Computed values

Q: What does r²SCAN with HSE06 band edges give for Ag on the Ba site (AgBa) in BaAgSeF (space group P4/nmm)?
A: The trap level E<sub>t</sub> − E<sub>v</sub> (0/−) is 0.07 eV and the trap depth E<sub>c</sub> − E<sub>t</sub> (0/−) is 2.19 eV.

Q: What does r²SCAN on a learned potential's paths give for O vacancy hopping in indium gallium oxide In<sub>7</sub>GaO<sub>12</sub> (space group C2/c) (ion charge: -2, path: the easiest that leads in all three directions)?
A: The 3D migration barrier is 1.10 eV.

Q: What does HSE06 give for the N-Sn pair (NO–SnZn) in zinc oxide ZnO (remark: the host may rearrange around N_O(+3))?
A: The pairing energy for Fermi energy at the valence band edge (positive if bound) is -0.93 eV.

Task: estimate the r²SCAN with HSE06 band edges result for Al on Sn's site in chalcopyrite ZnSnN2 (space group I-42d) (in equilibrium with the phases into which the crystal would decompose).
Answer: formation energy ΔE<sub>f</sub> with the Fermi level at the center of the bandgap 1.46 eV

Task: estimate the r²SCAN with HSE06 band edges result for Zr on Al's site in alpha-Al2O3 (space group R-3c).
Answer: trap level E<sub>t</sub> − E<sub>v</sub> (+/0) 6.27 eV, trap depth E<sub>c</sub> − E<sub>t</sub> (+/0) 1.82 eV, trap level E<sub>t</sub> − E<sub>v</sub> (0/−) 7.46 eV and trap depth E<sub>c</sub> − E<sub>t</sub> (0/−) 0.64 eV

Q: What does r²SCAN+rVV10 give for Ag<sub>2</sub>Al<sub>2</sub>Te<sub>3</sub>Se (001) (space group C2) (Ag-terminated, with Te beneath, from the bulk band edges)?
A: The VBM depth below vacuum is 5.36 eV.

Q: What does RPA+ on r²SCAN's orbitals give for Cu hopping between interstitial positions in zinc-blende ZnS (charge state +1) (remark: this method missed its lab check)?
A: The energy barrier for migration in three dimensions is 0.46 eV.

Task: estimate the r²SCAN+U result for CaNiVO(PO<sub>4</sub>)<sub>2</sub> (100) (space group Pnma) (terminated by half a plane of O, with P, Ca, O, O, half a plane of O and V beneath).
Answer: outward shift δz of outer O atoms with respect to mid-slab -0.51 Å

Q: What does r²SCAN give for AgAl<sub>3</sub>(BO<sub>3</sub>)<sub>4</sub> (10-11) (space group R32) (O-terminated, with O and Al beneath)?
A: The E<sub>vac</sub> − E<sub>F</sub> is 6.89 eV.

Q: What does r²SCAN+rVV10 give for the (010) surface plane of strontium aluminum arsenide Sr<sub>5</sub>Al<sub>2</sub>As<sub>6</sub> (space group Pbam) (terminated by half a plane of Sr, with Sr and As beneath)?
A: The outward shift δz of outer Sr atoms with respect to mid-slab is -0.41 Å.

Q: What does r²SCAN give for the (110) surface plane of Zr-Ga compound Zr<sub>3</sub>Ga<sub>2</sub> (space group P4/mbm) (Zr-terminated, with 2 Zr beneath and, on the other side, Ga-terminated, with Zr<sub>2</sub>Ga<sub>2</sub> beneath)?
A: The avg. surface energy γ<sub>s</sub> is 2.05 J/m^2 and the mean tensile surface stress averaged over in-plane directions is 1.4 N/m.

Task: estimate the r²SCAN with HSE06 band edges result for S on the B site (SB) in SrB<sub>2</sub>S<sub>4</sub> (space group P2<sub>1</sub>/c) (4e Wyckoff site, (x, y, z) = (0.27, 0.73, 0.82)) (remark: further charges may be stable).
Answer: photoluminescence linewidth at 300 K for recombination of a valence-band hole with the defect in charge state -3 0.41 eV

Task: estimate the r²SCAN result for the (11-20) surface plane of magnesium palladium oxide MgPdO<sub>3</sub> (space group R3c) (O-terminated, with 2 O beneath).
Answer: specific surface energy 1.89 J/m^2

Task: estimate the r²SCAN+rVV10 result for the thallium ruthenium oxide TlRuO<sub>3</sub> (space group R-3).
Answer: atomic volume 15.8 Å³ per atom

Task: estimate the r²SCAN+rVV10 result for BaSrCu3 (space group P3m1).
Answer: monolayer thickness between outermost atomic centers 5.05 Å, monolayer strain on release from the crystal 0.2 %, basal spacing of the crystal 8.98 Å and shortest interatomic distance between layers 4.54 Å

Task: estimate the r²SCAN with HSE06 band edges result for the O self-interstitial (O<sub>i</sub>) in orthorhombic LaYO<sub>3</sub> (space group Pnma) (at the chemical potential limit most favorable to the defect) (remark: further charges may be stable).
Answer: formation energy in the 0 charge state with the Fermi level at the valence band maximum 1.61 eV, formation energy in the -1 charge state with the Fermi level at the valence band maximum 4.04 eV and formation energy in the -2 charge state with the Fermi level at the valence band maximum 5.98 eV